Calculated properties

formula & space group & system & method & remark & change in unrelaxed cleavage energy per Fe atom with respect to the pristine crystal [eV] & maximum traction under rigid separation (estimated at the r2SCAN peak-traction opening) [GPa] & relative change in cohesive strength vs. the pure crystal (estimated at the r2SCAN peak-stress separation) [%] \\
\hline
Ir & Fm-3m & cleavage through a sheet of Fe on Ir sites in the (111) plane, 3.91 Fe per nm² or 1 per 4 primitive cells of the plane, neutral cell, cut between atomic planes 2.22 Å apart & PBEsol on rescaled r²SCAN geometries & not checked against measurements & 0.14 & 43.7 & -2.2 \\